DFT results

Q: What does HSE06 give for tetragonal Ca2Pd3 (P4/mbm) (remark: doubtful: it includes the strain energy of another functional's geometry)?
A: The enthalpy of formation is -0.73 eV/atom.

Q: What does PBEsol give for the (10-10) surface of RhIn2 (P-62m) (6.4 Å film)?
A: The E_surf is 1.18 J m⁻².

Q: What does MS-B86bl give for a boron dopant on a carbon site (B_C) (site 2 of 2) in rhombohedral CMoTi (R3m) (1 in 8)?
A: The DOS near EF (about ±0.4 eV) is 0.731 states/eV per atom.

Q: What does PBEsol give for the (1 0 0) facet of tetragonal NiRu4V3 (I4/mmm) (8.4 Å film)?
A: The WF is 4.89 eV.

Task: estimate the r2SCAN result for neutral antisite lithium on the aluminum sublattice (Li_Al) (site 1 of 2) in triclinic AlHLiO5P (P-1) (36-atom cell).
Answer: net spin magnetisation per cell 2 Bohr magnetons and largest local spin magnetic moment μ_spin 0.233 Bohr magnetons

Task: estimate the PBEsol result for the (0 1 0) facet of orthorhombic CY3 (Immm) (5.0 Å film) (remark: doubtful).
Answer: DOS near EF (about ±0.2 eV) 1.049 states/eV per atom

Task: estimate the r2SCAN+SOC result for an iodine dopant on a tellurium site (I_Te) (site 1 of 2) in tetragonal BiIn4Te3 (I4/mmm) (1 in 12).
Answer: DOS near EF (about ±0.4 eV) 0.379 states/eV per atom

Q: What does PBEsol+D3(BJ) give for a tin dopant on an aluminum site (Sn_Al) (site 1 of 3) in monoclinic Al3As7Ga5Sb (Pm) (1 in 6) (remark: doubtful: it includes the strain energy of another functional's geometry)?
A: The substitution energy E_sub is 1.28 eV.